Calculated properties

- tantalum carbide [Fm-3m], one O atom captured by the Ta monovacancy, 5-fold Ta-coordinated O, matrix C moved away from the lattice positions: r2SCAN+rVV10 on rescaled r2SCAN geometries (remark: not checked against measurements) binding energy E_b between the vacancy and the O interstitial (zero-point vibrations omitted, positive if binding is favourable) 2.91 eV, trapping energy of interstitial oxygen at the vacancy (positive if trapping is favourable, including r2SCAN zero-point energy) 2.97 eV
- SF4 adsorbed on bare CoSi2(111), ending in a Si-Co-Si trilayer, coverage 0.91 per nm², reacted: split into SF (on Co and Si) and 3 × F (on Si), 3 S-F bonds opened: rev-vdW-DF2 (remark: not checked against measurements; other products may be lower) energy of reactive adsorption from the gas phase, negative for exothermic adsorption -6.76 eV
- zinc oxide, Sb_Zn center: DD-RSH-CAM (remark: a further charge may be stable) upper limit of the stable charge-state range 3 e, lowest stable defect charge state 0.00 e
- bare anatase-phase TiO2 (101) substrate, surface Ti atom (bonded to 5 O, and to N of the adsorbate; 0.5 Å below the adsorbate-free surface's top heavy atom) beside the adsorbed product of the step Hf(NMe2)4 → Hf(NMe2)3* + NMe2*, adsorbed at a surface density of 0.86 × 10¹⁴ per cm²: HSE06 ΔSCF on r2SCAN+rVV10 geometries (remark: its lab check passed, but had no case like this; its calibration, in a metal, may not carry over; the product may have lower forms; less sure, as electrons probably drifted into a level that the hole pulls down; less sure for a transition metal in a compound) Ti 2p3/2 binding energy (referenced to the vacuum level of the adsorbate-free surface, calibrated to one measured line) 462.87 eV
- the reaction CH2C* → CHC* + H* on Si-terminated ZrSi2(021) (axes c < a < b): harmonic transition-state theory on RPBE//rev-vdW-DF2 lg(k_fwd/s⁻¹) at 200 °C 3.0, lg(k_fwd/s⁻¹) at 300 °C 4.7, lg(k_fwd/s⁻¹) at 400 °C 5.9, lg(k_rev/s⁻¹) at 300 °C, site-normalised, unit coverages 4.5
- Ir(111) with a single adatom, reaction Ir* + 3 Hacac(g) → Ir(acac)3(g) + 1.5 H2(g) at the added Ir atom (originally bonded to 3 Ir), lateral cell area of 1.59 nm²: r2SCAN+rVV10 (remark: not checked against measurements) energy change of the overall reaction per etched atom -0.87 eV
- the gas-phase dissociation MgMe → Mg + CH3: CCSD(T)//ωB97X-D3(BJ) (remark: not checked against measurements) dissociation energy at 0 K 1.02 eV
- bare (110) face of molybdenum, reaction [C2H5O]* + Mo(CO)6 → [C2H5O]Mo(CO)5* + CO at a full inhibitor layer of ethanol (bound by EtOH → C2H5O* + ½ H2; 5.9 per nm²), less one molecule per cell,, lateral cell area: 1.54 nm²: r2SCAN+rVV10 (remark: not checked against measurements; a structure isn't fully relaxed; from a constrained structure, not a true saddle; other bonds change too; the reference layer relaxed to a lower form; the true top may be higher) E_TS relative to the separated reactants 0.64 eV, activation barrier from the adsorbed state 4.33 eV
- a Si dangling bond (backed by two Si and one Ge) near the interface of nitrided SiO2 on Si0.75Ge0.25(110) strained to Si, 1.0 Å into the Si0.75Ge0.25 from interface 2: HISS (remark: one site in one model; the same calculation in HSE06 failed its lab check on Si and SiC) effective electron correlation energy, U_eff, of the defect in charge state 0 1.06 eV
- 3C-SiC (F-43m) with Sn on 1.56% of the Si sites (7.6×10²⁰ cm⁻³), periodic array of neutral dopants, at the undoped r2SCAN lattice, no spin-orbit coupling: HSE06 on r2SCAN geometries (remark: not checked against measurements) number of mobile carriers per dopant in the bands of the host 0.00, calculated bandgap of the undoped material 2.223 eV, calculated lowest unoccupied minus highest occupied band energy in the doped supercell over the k-point set 2.217 eV
- ferroelectric LiNbO3 [R3c], interstitial Mo: DD-RSH-CAM (remark: a lower state may be missing; a further charge may be stable; the guest may have taken a host atom's site; this method missed its lab check) upper limit of the stable charge-state range 6 e
- monoclinic HfO2 [P21/c], S on O's site, charge +3, spin 1/2, on the O site with 3 Hf at a mean 2.08 Å, about C1 symmetry, nucleus: O with 4 Hf at 2.10 to 2.26 Å, 2.89 Å from the atom with the most spin: DD-PBE0 on HSE06 geometries (remark: this charge is never the stable one) ¹⁷O A_iso -5.05 MHz, ¹⁷O anisotropic hfi parameter (A∥ − a)/2 -2.36 MHz, oxygen-17 quadrupole coupling constant (QCC) -0.98 MHz, integrated spin magnetization in the atom's Voronoi volume 0.015 electrons
- the reaction SiICH2CHCH2* → SiCH2CHCH2* + I* on Si-terminated NiSi2(111): harmonic transition-state theory on r2SCAN+rVV10//rev-vdW-DF2 (remark: the same calculation in rev-vdW-DF2 missed its lab check on barriers) lg(k_fwd/s⁻¹) at 200 °C 9.9, lg(k_fwd/s⁻¹) at 300 °C 10.3, lg(k_fwd/s⁻¹) at 400 °C 10.6, lg(k_rev/s⁻¹) at 300 °C, site-normalised, unit coverages 9.9
- thermal ALD, film: TaSi2, starting surface: TaSi2(10-12), Si-terminated, pulse sequence: TaF5, SiH3Cl, doses: 10 Pa for 2 s then 100 Pa for 10 s, with 5 s purges: a mean-field microkinetic model on optB88-vdW//rev-vdW-DF2 (worse than guessing on published processes) (remark: this model missed its lab check; some by-products' volatility is assumed; saturation is unsure, as dense layers rebuild the surface; no growth of TaSi2; that may be false, as this functional puts deposition too far uphill; not yet steady) net GPC (Si, 100 °C) 0.012 atoms/nm², net GPC (Ta, 100 °C) 0.0061 atoms/nm²
- free pair of neutral hydrogen and nitrogen atoms, spin-polarized (unrestricted), lowest state found: scalar-relativistic r2SCAN ⟨S²⟩ value at R = 0.6 Å 2.01, ⟨S²⟩ value at R = 0.7 Å 2.01, ⟨S²⟩ value at R = 0.8 Å 2.01, ⟨S²⟩ value at R = 0.9 Å 2.01
- w-ZnO with 2.08% Si and 2.08% compensating vacancies on the cation sublattice, single-domain, fully relaxed Zn46SiO48 supercell, one special quasi-random structure: DFT (PBEsol) (remark: the same calculation in r2SCAN+rVV10 missed its lab check) piezoelectric coefficient d33 12.0 pm/V, piezoelectric coefficient d31 -6.1 pm/V, piezoelectric coefficient d15 -13.7 pm/V, effective thin-film piezoelectric constant d33,f, clamped in plane, along c 5.97 pm/V